DFT results

Q: What does r2SCAN give for Ni6InP (R-3m)?
A: The ΔE$_f$ is -0.17 eV/atom.

Q: What does r²SCAN+rVV10 give for orthorhombic InRbCs$_2$As$_2$ (Ibam, No. 72)?
A: The magnitude of e²qQ/h at the Rb site is 27.4 MHz, the highest ν$_{NQR}$(Rb) is 13.9 MHz, the principal component of the electric field gradient at the indium site is 0.59 ×10²¹ V/m², the asymmetry parameter η of the In EFG tensor is 0.44, the magnitude of e²qQ/h at the In site is 11.0 MHz and the highest ν$_{NQR}$(In) is 1.81 MHz.

Task: estimate the r2SCAN result for orthorhombic Rh$_3$Sc$_2$Si$_5$ (Ibam, No. 72).
Answer: ε″ (interband, 0.5 eV) 72, ε″ (interband, 0.75 eV) 40, ε″ (interband, 1 eV) 24, ε″ (interband, 1.25 eV) 20, ε″ (interband, 1.5 eV) 17 and ε″ (interband, 2 eV) 15

Q: What does r²SCAN+rVV10 shifted to the HSE06 gap give for orthorhombic CdBa$_2$Te$_3$ (Pnma, No. 62)?
A: The refractive index n (λ → ∞) is 2.56, the ε$_{inf}$ is 6.54, the real part of the complex refractive index at 589 nm is 2.83, the long-wavelength birefringence is 0.007, the birefringence (λ = 589 nm) is 0.009 and the photon energy at which the direct absorption coefficient reaches 1 μm⁻¹ is 2.37 eV.

Task: estimate the r2SCAN result for ScNbMo14 (Cmmm).
Answer: R(450 nm) 59 %, R(550 nm) 59 %, R(633 nm) 63 % and R(650 nm) 63 %

Task: estimate the r²SCAN+rVV10 result for tetragonal HfPSe (P4/nmm, No. 129).
Answer: ΔE$_f$ -1.22 eV/atom

Task: estimate the r2SCAN result for Ti6VBi (Amm2).
Answer: ΔE$_f$ -0.04 eV/atom

Task: estimate the r2SCAN result for tetragonal Cr$_2$GdLiO$_8$ (I-4m2, No. 119).
Answer: m$_e$* 1.20 m₀

Task: estimate the r2SCAN result for tetragonal Hf$_3$Si (I4/mmm, No. 139).
Answer: DOS(E$_F$) (with SOC) 0.52 per eV per atom and E$_{coh}$ (SOC) 5.95 eV/atom

Task: estimate the r2SCAN result for tetragonal CdPd$_2$Gd$_2$ (P4/mbm, No. 127).
Answer: DOS(E$_F$) 0.63 per eV per atom

Task: estimate the r2SCAN result for monoclinic Ga$_4$Au$_2$Pd (C2/m, No. 12).
Answer: DOS(E$_F$) 0.26 per eV per atom

Task: estimate the r2SCAN result for monoclinic Os$_2$O$_5$ (C2/c, No. 15).
Answer: ΔE$_f$ -1.09 eV/atom

Q: What does r²SCAN+rVV10 give for triclinic C$_{30}$H$_{30}$Dy$_2$N$_2$O$_{16}$ (P-1, No. 2)?
A: The density of states effective mass for electrons is 12 m₀, the conduction-band effective DOS at room temperature is 9.9e+20 per cm³, the ΔE to next CB is 0.07 eV, the hole effective mass is 15 m₀, the m$_h$* (DOS) is 11 m₀ and the N$_V$ (300 K) is 9.1e+20 per cm³.

Q: What does r2SCAN give for orthorhombic Al$_2$CuCa$_2$ (Immm, No. 71)?
A: The width of the photon-energy range with hyperbolic dispersion is 0.00 eV and the average interband ε₂ between 800 and 2500 nm is 31.

Q: What does r2SCAN give for orthorhombic Ga$_8$Zn$_3$Ca$_3$ (Immm, No. 71)?
A: The bare Drude plasma energy is 4.32 eV, the lowest unscreened intraband plasma energy over electric-field directions is 3.45 eV, the lowest plasmon frequency is 13.48 eV, the plasmonic FOM (−Re ε/Im ε) at 633 nm is 0.02, the percentage of solar radiation absorbed by an opaque slab is 35 % and the visible transmittance T$_{vis}$ at a film thickness of 10 nm is 14 %.

Q: What does r2SCAN give for monoclinic ReMoNdO$_8$ (P2$_1$/c, No. 14)?
A: The density of states effective mass for electrons is 3.6 m₀, the conduction-band effective DOS at room temperature is 1.7e+20 per cm³, the ΔE to next CB is 0.00 eV, the m$_h$* (DOS) is 24 m₀, the N$_V$ (300 K) is 3e+21 per cm³ and the energy separation between the two highest valence bands is 0.00 eV.

Q: What does r²SCAN+rVV10 give for triclinic Ag$_2$BaSiSe$_3$S (P1, No. 1)?
A: The bulk modulus B is 44 GPa.

Task: estimate the r²SCAN+U result for orthorhombic V$_4$O$_9$ (Pnma, No. 62).
Answer: bare Drude plasma energy 1.31 eV, lowest unscreened intraband plasma energy over electric-field directions 0.05 eV, lowest plasmon frequency 0.91 eV, width Δ(ħω) of the transparency band above the plasmon 0.36 eV, percentage of solar radiation absorbed by an opaque slab 79 % and visible transmittance T$_{vis}$ at a film thickness of 10 nm 79 %

Task: estimate the r2SCAN result for orthorhombic SnTi$_3$O (Cmcm, No. 63).
Answer: bulk modulus B 146 GPa

Q: What does r²SCAN+rVV10 give for CsBiBeCl6 (P3)?
A: The energy separation between the two highest valence bands is 0.00 eV.

Q: What does HSE06 give for triclinic Fe$_4$HoBaO$_7$ (P1, No. 1) (remark: 4f levels left out)?
A: The calculated min. direct gap is 2.22 eV.

Task: estimate the r2SCAN result for Hf2RhAl3 (R-3m).
Answer: calculated energy gap 0.00 eV

Q: What does r²SCAN+rVV10 give for RuI2Br (Ama2)?
A: The magnetic moment is 0.25 μ_B/atom.

Q: What does r2SCAN give for Na4PrEr3S8 (R-3m)?
A: The m$_e$* is 0.61 m₀.